## rhombohedral Al$_6$C$_3$N$_2$ (space group R$\bar{3}$m, No. 166)
r2SCAN results
percent change of axes for 1 percent of volume (a): 0.34
percent change of axes for 1 percent of volume (c): 0.32

## rhombohedral AgInS$_2$ (silver indium sulfide) (space group R$\bar{3}$m, No. 166)
HSE06 + SOC results
undoped carriers of each sign (600 K): 2.7e+16 per cm³
undoped carriers of each sign (900 K): 8.6e+17 per cm³

## monoclinic Tl$_2$VBr$_2$Cl$_4$ (space group C2/m, No. 12)
r²SCAN+U+rVV10 results
vibrational free energy (50 K): 22 meV/atom
vibrational free energy (100 K): 13 meV/atom
vibrational free energy (200 K): -17 meV/atom
vibrational free energy (298 K): -58 meV/atom
vibrational free energy (600 K): -228 meV/atom
vibrational free energy (1000 K): -514 meV/atom

## orthorhombic LaAuOTe (space group Cmme, No. 67)
r2SCAN results
remark: without LO-TO splitting
highest zone-center phonon frequency: 403 cm-1